Calculated properties

tetragonal BiInPt2Zr2 in I-42d / DFT-PBE / ΔE_f -0.83 eV atom⁻¹